Computed values

BaIn2O4 (Pna21), (001) surface; DFT-r2SCAN (remark: may be polar); specific surface energy 0.9 J m-2
phosphorus pentoxide(001) surface (P4_122); DFT-r2SCAN; specific surface energy 0.2 J m-2
NbGa2Al(112) surface (I4/mmm); DFT-r2SCAN; specific surface energy 1.5 J m-2
CaY3O2N2(01-15) surface (R-3m); DFT-r2SCAN; specific surface energy 1.3 J m-2
BeSi3B21As3(1-21) surface (P1); r2SCAN+rVV10 (remark: may be polar); specific surface energy 2.8 J m-2
indium tellurate(10-12) surface (P312); DFT-r2SCAN (remark: may be polar); specific surface energy 1.2 J m-2
Cs7Ag4 (C2/m), (001) surface; DFT-PBEsol; specific surface energy 0.1 J m-2
thallium(I) orthovanadate(110) surface (I-43m); DFT-r2SCAN; specific surface energy 0.1 J m-2
MgAl4Te7(001) surface (C2); DFT-r2SCAN; specific surface energy 0.4 J m-2
BeWN2 (P63mc), (0001) surface; DFT-r2SCAN (remark: may be polar); specific surface energy 2.4 J m-2
LaInBiAs (P21/m), (001) surface; r2SCAN+rVV10; specific surface energy 0.8 J m-2
KBiTe2(10-17) surface (R-3m); r2SCAN+rVV10; specific surface energy 0.4 J m-2
RbBaAsSe4 (Pnma), (310) surface; r2SCAN+rVV10; specific surface energy 0.3 J m-2
CaLaAgS3(101) surface (Pnma); DFT-r2SCAN; specific surface energy 0.6 J m-2
SrNi2Ge(11-26) surface (R-3m), without spin polarization; DFT-r2SCAN; specific surface energy 1.2 J m-2
DyRhZn2(111) surface (Fm-3m); DFT-PBEsol (remark: perhaps lowered by a distortion); specific surface energy 1.1 J m-2